First-principles data

At the PBEsol level, brunogeierite (GeFe2O4) (alternating spin-up and spin-down (001) planes) shows a magnetic moment of 0.00 μ_B/atom.
At the SevenNet-0 (machine-learned potential) level, Cs2PbHgBr6 (P4/mmm) shows a formation energy from the elements of -1.26 eV/atom.
According to r²SCAN+rVV10, Mg3Zn2O5 (R-3m, No. 166) (at 8 gigapascals) has a harmonic mean of the directional hole effective masses of 1.207 mₑ.
At the revPBE level, CoPt2Ni (Pmmm) shows a magnetic moment of 0.85 μ_B/atom.
According to r2SCAN, Sr3MnIrO6 (R-3c, No. 167) has a magnetic moment of 0.36 μ_B/atom.
According to PBEsol, NiCoO2 (R-3m, No. 166) (lattice parameters set to PdCoO2 values) has a magnetic moment of 0.00 μ_B/atom.
According to PBEsol, Ag5PS4Cl2 (Amm2, No. 38) (uniaxially strained by +3% along [001]) has a d_max from Ag to its first coordination shell of 2.601 Å and a ⟨ε⊥⟩ of -1.053 %.
According to PBE, SrAu2 (P6/mmm) has a formation energy from the elements of -0.74 eV/atom.
According to PBE, NbCu2 (Fd-3m, No. 227) has a volume per atom of 13.8 Å³ per atom.
At the SevenNet-l3i5 (machine-learned potential) level, Sn3SiO8 (P3m1, No. 156) (remark: without LO-TO splitting) shows a highest phonon wavenumber at q = 0 (without LO–TO splitting) of 1043 cm-1.
At the HSE06 level, Al2PAs (Cm, No. 8) shows a calculated smallest direct gap of 2.226 eV.
According to GLLB-SC, Ge2NCl (Pmn21) has a harmonic mean of the directional hole effective masses of 0.772 mₑ.